DFT (r2SCAN) gives monoclinic P21/c ZrO2 co-doped with Si (6.25%) and Sn (6.25%) on the cation sublattice (fully relaxed Zr28Si2Sn2O64 supercell, one special quasi-random structure) (remark: the monoclinic phase is strongly distorted; a more distorted form of the stress-free monoclinic phase is lower) a mean strain-clamped static permittivity, electronic plus ionic of 19.4, a lowest principal static κ at fixed strain of 16.1, an intermediate principal static dielectric constant (strain-clamped) of 19.6 and a maximum principal static dielectric constant, strain-clamped of 22.4.

hybrid DFT (HSE06) predicts that tetragonal (P42/nmc) Hf0.5Zr0.5O2 with Gd on 12.5% of the cation sites and Ta on 12.5% of the cation sites (stress-free, one quasi-random Hf12Zr12Gd4Ta4O64 cell) (remark: the same calculation in r2SCAN+rVV10 missed its lab check; the tetragonal cell is distorted, and is tetragonal only on average) has a mean strain-clamped static permittivity, electronic plus ionic of 46.0, a lowest principal static κ at fixed strain of 23.4, an intermediate principal static dielectric constant (strain-clamped) of 43.5 and a maximum principal static dielectric constant, strain-clamped of 71.1.

r²SCAN+rVV10 gives Ce-doped m-HfO2 (P21/c), 6.25 cat% Ce (epitaxial constraint: polar phase (111), biaxial strain -2%, orientation of lowest energy for this phase, 1 SQS, Hf30Ce2O64) (remark: not checked against measurements; the monoclinic phase is strongly distorted) a mean strain-clamped static permittivity, electronic plus ionic of 22.8, a clamped static ε_⊥, with the long axis at approx. 55° and the twofold axis at approx. 55° to the film normal and the normal within its acute angle of 22.0, an average ion-clamped dielectric constant ε_∞ of 4.71, a lowest principal static κ at fixed strain of 15.9, an intermediate principal static dielectric constant (strain-clamped) of 21.5 and a maximum principal static dielectric constant, strain-clamped of 31.0.

DFT-LDA predicts that tetragonal (P42/nmc) Hf0.5Zr0.5O2 with Ca on 6.25% of the cation sites and compensating vacancies on 3.12% of the O sites (clamped to the polar phase's (111) plane at 0% biaxial strain, in its own lowest orientation, one quasi-random Hf15Zr15Ca2O62 cell) (remark: the same calculation in r2SCAN+rVV10 missed its lab check; the tetragonal cell is distorted, and is tetragonal only on average) has a mean strain-clamped static permittivity, electronic plus ionic of 34.0, a strain-clamped static relative permittivity normal to the film, c axis at about 55° to the normal of 29.2, a lowest principal static κ at fixed strain of 26.8, an intermediate principal static dielectric constant (strain-clamped) of 29.8 and a maximum principal static dielectric constant, strain-clamped of 45.4.

r²SCAN+rVV10 predicts that polar orthorhombic (Pca21) HfO2 with La on 6.25% of the cation sites and compensating vacancies on 1.56% of the O sites ((001) film at +1% biaxial strain, one quasi-random Hf30La2O63 cell) (remark: not checked against measurements) has a mean strain-clamped static permittivity, electronic plus ionic of 23.0, a clamped out-of-plane dielectric constant of the film (static) of 23.8, an average ion-clamped dielectric constant ε_∞ of 4.70, a static dielectric constant along the long a axis at fixed strain of 20.6, a strain-clamped static dielectric constant ε_bb of 24.7 and a clamped static relative permittivity along the polar axis c of 23.8.

DFT-LDA gives Sr-doped monoclinic Hf0.5Zr0.5O2 (P21/c) with Sr on 6.25% of cation sites and charge-compensating vacancies on 3.12% of O sites (fully relaxed Hf15Zr15Sr2O62 supercell, one special quasi-random structure) a mean strain-clamped static permittivity, electronic plus ionic of 18.4, a lowest principal static κ at fixed strain of 15.3, an intermediate principal static dielectric constant (strain-clamped) of 19.4 and a maximum principal static dielectric constant, strain-clamped of 20.4.

hybrid DFT (HSE06) predicts that La-doped monoclinic Hf0.5Zr0.5O2 (P21/c) with La on 12.5% of cation sites and charge-compensating vacancies on 3.12% of O sites (fully relaxed Hf14Zr14La4O62 supercell, one special quasi-random structure) has a mean strain-clamped static permittivity, electronic plus ionic of 19.5, a lowest principal static κ at fixed strain of 16.9, an intermediate principal static dielectric constant (strain-clamped) of 19.8 and a maximum principal static dielectric constant, strain-clamped of 21.6.

DFT (PBEsol) gives yttrium-doped ZrO2 in the polar Pca2_1 phase, Y on 6.25% of cation sites with compensating V_O on 1.56% of O sites ((001) film, biaxial strain ε = 0%, one quasi-random cation arrangement in a Zr30Y2O63 cell) (remark: not checked against measurements) a mean strain-clamped static permittivity, electronic plus ionic of 26.5, a clamped out-of-plane dielectric constant of the film (static) of 28.9, an average ion-clamped dielectric constant ε_∞ of 5.42, a static dielectric constant along the long a axis at fixed strain of 22.4, a strain-clamped static dielectric constant ε_bb of 28.2 and a clamped static relative permittivity along the polar axis c of 28.9.